DFT results

| compound | symmetry | case | functional | remark | result |
|---|---|---|---|---|---|
| tantalum mononitride | P6̄m2, hexagonal | cleavage through a sheet of Si on Ta sites in the (10-10) plane, WC structure type, 2.95 Si/nm² = 1 per 4 primitive 2D cells, no net cell charge, interplanar spacing at the cut 1.70 Å, terminations N and Ta on the two faces | r2SCAN+rVV10 on r2SCAN geometries | not checked against measurements; r2SCAN probably overstates the clean faces' magnetism | change in rigid work of separation per Si atom relative to the pure crystal -3.71 eV; σ_max of the rigid traction–separation curve (estimated at the r²SCAN peak position) 46.7 GPa; relative change in peak traction compared with the pure crystal, estimated at the r2SCAN peak opening -28.1 % |
| H-passivated Si(100)-2×1 surface made up of H–Si–Si–H dimers | - | band of the antisymmetric Mo-N stretch of N bonded to C and Mo (mixed with the C-N stretch of N bonded to C and Mo; rock of CH3 bonded to C; one mode per cell) at the reacting site after the step Si-H* + Mo(NtBu)2(NMe2)2 → Si-Mo(NtBu)2(NMe2)* + HNMe2, computational cell 1.2 nm² in area | rev-vdW-DF2 | the product may have lower forms | vibrational frequency in the harmonic approximation 1104 cm^-1 |
| AlN(101̄0) passivated with one OH group on every outermost Al and one H atom on every outermost N | - | band of the antisymmetric Si-C stretch of CH3 bonded to Si (mixed with the rock of CH3 bonded to Si; 2 modes per cell) at the reacting site after the step O-H* + SiMe3(NMe2) → O-SiMe3* + HNMe2, computational cell 0.9 nm² in area | GGA-PBEsol | the product may have lower forms | avg. bond length (stretching bonds) 1.873 Å |
| the gas-phase protolysis GeCl3F + HF → GeCl2F2 + HCl | - | - | ωB97M-V//ωB97X-D3(BJ) | - | Δ_rH(298 K) 3.2 kJ mol⁻¹; reaction free energy ΔG at 100 °C and 1 bar 1.0 kJ mol⁻¹; reaction free energy ΔG at 200 °C and 1 bar 0.4 kJ mol⁻¹; reaction free energy ΔG at 300 °C and 1 bar -0.2 kJ mol⁻¹; reaction free energy ΔG at 400 °C and 1 bar -0.7 kJ mol⁻¹ |